Computed values

unsupported (101) nanosheet comprising 6 cationic layers of t-HfO2 (P42/nmc), hkl for a 3.6 × 3.6 × 5.2 Å cell, adsorbate-free, 2 Hf → Dy substitution + 1 O vacancy per 45 Å² cell, Dy in cation layer 2 (surface = 1)
functional: r2SCAN+rVV10
remark: not checked against measurements; the doped film is only metastable
mean effective co-ordination number of dysprosium: 7.6
average nearest-neighbor bond length of Dy: 2.317 Å
average net Bader charge per Dy atom: 2.13 e
d_min(Dy–Dy): 3.59 Å
smallest separation between dysprosium and a vacant oxygen site: 4.02 Å
mean Δ(bond vector) far from dopants: 0.03 Å